Calculated properties

| Crystal | Space group | System | Functional | Remark | Maximum zone-center phonon frequency (no LO-TO splitting) [cm-1] |
|---|---|---|---|---|---|
| Mn₆ZnInC₂ | P4/mmm | - | MACE-MPA-0 (machine-learned potential) | without LO-TO splitting | 568 |
| SnGeO₄ | Cmmm | +1.5% uniaxial strain along [001] | GGA-PBE | without LO-TO splitting | 729 |
| B2 ScRu | - | +0.75% biaxial strain in the (001) plane | CHGNet 0.3.0 (machine-learned potential) | without LO-TO splitting | 92 |
| beta-cobalt aluminide | - | at 6 GPa | PET-OMAD-S (machine-learned potential) | without LO-TO splitting | 356 |
| α-tungsten carbide | - | - | GGA-PBE | without LO-TO splitting | 602 |
| B2 VRu | - | - | GGA-PBE | without LO-TO splitting | 67 |
| CdZnSe2 | P3m1 | - | GGA-PBE | without LO-TO splitting | 195 |
| Pb₂ZrNbO₆ | P4/mmm | - | SevenNet-0 (machine-learned potential) | without LO-TO splitting | 592 |
| In₄N₃F₃ | C2 | - | PET-MAD-S 1.6 (machine-learned potential) | without LO-TO splitting | 655 |
| Na₄Cd₂CS₂ | P4/mmm | - | GGA-PBE | without LO-TO splitting | 305 |
| Cd₄Sb₂Se | P6̄m2 | - | PET-OMAD-S (machine-learned potential) | without LO-TO splitting | 213 |
| Hg₇Se₂Te₅ | R3m | - | Stillinger-Weber (force field) | without LO-TO splitting | 203 |